Simulation summary

[r2SCAN+rVV10] AuSn3Se2 (space group P-3m1), (0001) surface: E_vac − EF = 4.20 eV
[DFT (r2SCAN)] MoNb (space group Cmmm), (010) surface plane: E_vac − EF = 4.56 eV